With r2SCAN, we obtain for BaLaCuS<sub>3</sub> in Pnma (spin polarization neglected) a calculated density of 5.07 g/cm³ and a cohesive energy of 5.12 eV per atom.